| Formula | Symmetry | System | Theory | Remark | Workfunction [eV] | measured |
|---|---|---|---|---|---|---|
| nickel gallium antimonide (Ni3Ga2Sb2) | C2/m, no. 12 | (110) surface, 10.9 Å slab | DFT-LDA | - | 4.6 | - |
| strontium aluminum germanide (SrAlGe) | - | film, in (11-20) orientation,, thickness ≈ 11 Å, indices referred to the ordered cell, Zn substituted for the outermost Al | DFT (PBEsol) | - | 3.3 | - |
| Th-Al compound Th2Al | I4/mcm, no. 140 | (101) surface, 13.5 Å slab | r2SCAN+SOC | - | 3.2 | - |
| Mg-Ag compound MgAg2 | - | film, in (001) orientation,, film thickness ca. 10 Å, {0001} surface in the underlying hexagonal setting, Hg substitution at the outermost Ag positions | PBE+D3 | doubtful: the cells may differ in a second way, such as a distortion that only some of them made, so their differences needn't come from the stated change | 4.1 | - |
| copper(001) slab | Fm-3m, no. 225 | 5.3 Å slab | r2SCAN+D3(BJ) | - | 4.7 | work function = 4.6 eV (single crystal, (001) face) |
| titanium nitride (Ti3N2) | R-3c, no. 167 | (0001) surface, 7.2 Å slab | BLYP | - | 4.3 | - |
| zirconium ditelluride | P-3m1, no. 164 | two-dimensional crystal, 1 ML | DFT-LDA | - | 5.0 | - |
| In2GaN2As(010) slab | Imm2, no. 44 | 3.7 Å slab | DFT-LDA | - | 3.9 | - |
| C40 molybdenum disilicide(0001) slab | - | 11.0 Å slab | DFT (PBE) | - | 4.2 | MoSi2 (I4/mmm): work function = 4.5 eV |
| trigonal tellurium(0001) slab | P3121, no. 152 | 13.9 Å slab | DFT-LDA | - | 4.8 | Te (A8, P3121): work function = 4.76 eV (photoelectric) |
| NiGa2S4 | - | neutral S vacancy (4-fold site) in a sheet, 28-atom cell | r2SCAN meta-GGA | doubtful | 5.4 | - |
| zirconium molybdenum sulfide (ZrMoS4) | Pmmn, no. 59 | two-dimensional crystal, 1 ML | PBE+D3(BJ) | - | 6.1 | - |
| SrB6 | Pm-3m | (110) surface, 11.9 Å film | SCAN | - | 4.9 | SrB6 (Pm-3m): work function = 2.67 eV (thermionic emission) |
| orthorhombic TiNiSi | Pnma | (100) surface, 6.2 Å film | DFT-LDA | - | 4.7 | - |
| Ti-Sn compound Ti2Sn | P63/mmc, no. 194 | (11-20) surface, 4.7 Å slab | DFT (PBE) | - | 3.9 | - |
| hafnium zirconium sulfide (Hf2Zr3S10) | - | As at the S position (site 1 of 5) in a sheet, As doping level: 10% | DFT (PBEsol) | - | 6.1 | - |
| AgIn2 | P-3m1 | (10-11) surface, 10.7 Å film | DFT (PBE) | - | 4.0 | - |
| W-Mo compound WMo2 | P-3m1, no. 164 | (0001) surface, 5.4 Å slab | r2SCAN meta-GGA | - | 3.9 | - |
| calcium silver phosphide (CaAg2P2) | I4/mmm, no. 139 | (100) surface, 4.2 Å slab | DFT (PBE) | - | 3.3 | - |
| ScNbN2Br2 | - | C at the N position (site 2 of 2) in a sheet, C doping level: 25% | r2SCAN meta-GGA | doubtful | 7.0 | - |
| titanium niobium nitride (Ti2NbN3) | I4/mmm, no. 139 | (001) surface, 19.2 Å slab | DFT-LDA | - | 3.6 | - |
| hafnium titanium tantalum nitride (HfTiTaN3) | P3m1, no. 156 | (11-20) surface, 7.7 Å slab | DFT (PBE) | - | 3.1 | - |
| copper tin oxide (CuSnO2) | P4mm, no. 99 | two-dimensional crystal, 1 ML | rev-vdW-DF2 | - | 5.3 | - |
| face-centered cubic platinum(001) slab | - | 9.8 Å slab | RPBE | - | 5.5 | Pt (Fm-3m): work function = 5.65 eV (thermionic) |
| platinum copper oxide (PtCuO2) | Pmna, no. 53 | (110) surface, 9.9 Å slab | DFT (PBE) | - | 5.1 | - |
| tantalum niobium carbide (Ta2NbC3) | P-62m, no. 189 | (10-11) surface, 10.0 Å slab | r2SCAN meta-GGA | - | 4.7 | - |
| dhcp palladium(10-10) slab | P63/mmc, no. 194 | 9.5 Å slab | rSCAN | - | 5.3 | Pd (Fm-3m): work function = 5.12 eV (given as minus the chemical potential of the bulk metal) |
| tungsten molybdenum nitride (WMoN) | P2/m, no. 10 | (110) surface, 9.9 Å slab | r2SCAN meta-GGA | - | 4.0 | - |
| gold | - | film, in (311) orientation,, approx. thickness 12 Å, Fe instead of the outermost Au | DFT (PBEsol) | - | 4.4 | - |
| FeBC(10-10) slab | P63mc, no. 186 | 4.7 Å slab | DFT-LDA | - | 5.1 | - |
| YPt2Si2 | P4/nmm | (100) surface, 6.3 Å film | rev-vdW-DF2 | - | 4.6 | - |
| tantalum boride (Ta3B2) | - | film, in (100) orientation,, ~9 Å thick | DFT (PBE) | - | 4.2 | - |